Pd₈AlSn₂ (Immm) / r2SCAN meta-GGA / Im ε_inter at ħω = 3 eV 8.8 / Im ε_inter at ħω = 5 eV 5.6
Y₆Cu₅Zn (Cmmm) / r2SCAN meta-GGA / unscreened intraband plasma energy 4.34 eV / lowest of the three principal unscreened plasma energies 4.21 eV / lowest plasmon energy ħω_pl 12.12 eV / plasmonic quality factor −ε1/ε2 at 633 nm 0.34 / fraction of incident sunlight absorbed by an opaque specimen 40 % / luminous transmittance of a 10 nm thick film 47 %
C₁₂H₈CuN₂O₄ (Cc) / r2SCAN+rVV10 / shear modulus G 9.0 GPa / Young's modulus 23.7 GPa / Poisson's ratio (μ) 0.32 / ρ 1.56 g/cm³ / bulk modulus 9.7 GPa / universal elastic anisotropy index 10
CaCu2GeSi (I4mm) / r2SCAN meta-GGA / Cu quadrupolar coupling constant CQ (absolute value) 0.520 MHz / frequency of the uppermost Cu NQR line 0.261 MHz / electric field gradient Vzz at Ge 2.59 ×10²¹ V/m² / germanium electric field gradient (EFG) asymmetry parameter 0.00 / Ge quadrupolar coupling constant CQ (absolute value) 12.3 MHz / frequency of the uppermost Ge NQR line 2.04 MHz
RbTi₂Br₈ (P1̄) / HSE06 hybrid DFT / calculated band-gap energy 0.5 eV
SrAlP (Pnma) / r2SCAN meta-GGA / plasma frequency 0.87 eV / rms Fermi velocity ⟨v_F²⟩^(1/2) 3.99 ×10⁵ m/s / ρλ 276 ×10⁻¹⁶ Ω m² / lowest plasma frequency ωp 0.69 eV / ħω_p (max) 1.13 eV / resistivity scaling figure of merit ρλ for the best axis 169 ×10⁻¹⁶ Ω m²
CaCuGa (C2/m) / r2SCAN meta-GGA / mean Ca Bader volume 14.1 Å³ / mean Cu Bader volume 21.1 Å³ / mean Ga Bader volume 23.4 Å³
Cs₃TmY₂Te₆ (C2/m) / r2SCAN+rVV10 shifted to the HSE06 gap / refractive index along c* at a wavelength of 589 nm 2.60 / n (E ∥ a, λ = 589 nm) 2.78 / refractive index n along [010] at λ = 589 nm 2.78